## ordered Ta0.75Nb0.25NO [#1]
DFT (r2SCAN) results
avg. distance from Nb to its 7 NNs: 2.098 Å

## Ti3NbB4 [#8]
DFT (r2SCAN) results
avg. distance from Nb to its 7 NNs: 2.405 Å
avg. distance from Ti to its 7 NNs: 2.397 Å